Relaxed structures from a DFT study of the ligand transfer F* + Al(CH3)3 → CH3* + AlF(CH3)2, which hands CH3 to a top Zr atom (originally bonded to 6 F) on β-ZrF4(-111)

They can include metastable forms and reference structures, such as a clean host or a free molecule. Learned potentials proposed many of the starting structures, and made any amorphous part.

A slab (CF107H3Zr27), relaxed in r2SCAN+rVV10 with the first 40 atoms held:
138
Lattice="12.5928 0 0 -5.6259 14.2797 0 0 0 27.5" pbc="T T F"
F 6.562 5.092 6
F 6.148 13.282 6.017
F -0.37 8.184 6.238
F 1.135 10.67 6.421
F 6.27 8.835 6.526
F -0.159 4.394 6.559
F 0.443 13.901 6.705
F 3.51 0.959 6.776
F 0.489 1.557 6.794
F 4.364 11.042 6.801
F -3.847 11.376 6.829
F 8.179 2.036 6.931
F 2.119 6.652 6.933
F -2.265 6.295 7.135
F 5.268 2.695 7.272
Zr 12.093 0.12 7.498
Zr 0.02 9.569 7.461
F -1.667 10.677 7.642
F 10.385 1.208 7.726
Zr 5.885 4.556 7.659
F 4.163 5.598 7.713
Zr 5.387 9.849 7.846
Zr 4.942 0.502 7.925
Zr -1.109 5.087 8.024
F 9.955 3.728 8.215
F 3.912 8.376 8.154
F -2.123 13.208 8.306
F -4.617 13.315 8.34
F 6.993 10.913 8.529
F 7.528 3.866 8.616
F 1.436 8.527 8.563
Zr -3.421 11.593 8.655
F 5.202 13.104 8.728
Zr 8.681 2.07 8.759
F 0.542 6.084 8.799
Zr 2.582 6.747 8.757
F -1.248 8.412 8.835
F 6.688 1.378 8.873
F 6.454 6.139 8.859
F 0.396 10.797 9.154
F -0.263 3.609 9.35
F 6.277 8.59 9.329
F -3.405 9.608 9.404
F 8.813 0.096 9.463
F -0.19 0.929 9.49
F 4.405 10.836 9.536
F 0.058 13.41 9.459
F 4.063 1.545 9.594
F 5.003 3.978 9.565
F 2.635 4.785 9.678
F -1.963 6.077 9.751
F 4.333 6.813 10.073
F 8.293 7.268 10.135
F 10.35 2.168 10.175
F -1.762 11.549 10.173
F 2.153 12.141 10.18
F 1.741 2.453 10.324
Zr -2.414 7.992 10.419
Zr 4.079 12.696 10.381
F -4.273 12.052 10.615
Zr 6.248 7.14 10.718
F 7.93 2.634 10.807
Zr 3.604 3.162 10.765
F 1.875 7.262 10.807
Zr 0.137 11.921 10.831
Zr -0.312 2.322 10.947
F -0.476 7.89 11.137
F 5.961 12.809 11.118
F 6.782 5.162 11.228
F 0.8 9.953 11.44
F 5.66 8.991 11.595
F 5.578 2.804 11.653
F -0.91 4.273 11.667
F -2.519 9.371 11.833
F -0.476 13.805 11.843
F 0.331 0.513 11.9
F 3.727 14.078 11.895
F 4.024 11.335 11.987
F 9.206 4.313 12.133
F 3.525 4.637 12.125
F -2.531 6.713 12.127
F 3.429 1.733 12.231
F 3.131 8.948 12.185
F -3.086 13.625 12.322
F 5.048 6.684 12.426
F 7.469 7.387 12.405
F 10.888 1.941 12.518
Zr 7.277 3.62 12.486
Zr 1.08 8.19 12.485
F -1.001 11.442 12.529
F 1.449 12.141 12.491
Zr -5.029 12.782 12.515
F 0.913 2.902 12.565
F -3.752 11.19 13.087
F 6.304 11.153 13.103
F -0.112 6.532 13.176
Zr -1.749 5.142 13.318
Zr 4.741 9.735 13.26
F 8.159 2.005 13.411
F 2.343 6.725 13.386
Zr 4.127 0.039 13.528
F -0.708 8.906 13.552
F 5.585 13.569 13.576
F 5.542 4.23 13.657
Zr 9.905 0.723 13.86
F 7.773 5.179 13.85
F 1.606 9.678 13.936
Zr 4.071 5.731 14.029
Zr -2.099 10.397 13.998
F 9.124 8.752 14.106
F 5.137 1.517 14.209
F 6.475 8.898 14.216
F -4.706 13.269 14.32
F 2.899 13.499 14.28
F 10.105 3.693 14.378
F 2.796 3.985 14.382
F -0.097 4.349 14.361
F 4.105 8.209 14.364
F 0.275 13.391 14.363
Zr 7.793 7.231 14.5
F 3.657 10.978 14.482
F -2.117 12.647 14.487
F 2.543 1.118 14.6
F -0.435 1.542 14.649
F 9.799 6.364 14.624
Zr 1.607 11.776 14.55
Zr 1.189 2.671 14.696
F 5.893 6.444 14.844
F -0.229 10.976 14.946
F 9.73 1.11 15.684
F 3.556 5.932 15.828
F -2.577 10.372 15.816
F 7.903 7.451 16.358
F 1.911 11.959 16.393
C 1.056 3.257 16.791
H 1.46 4.251 16.995
H 0.027 3.208 17.159
H 1.651 2.524 17.357
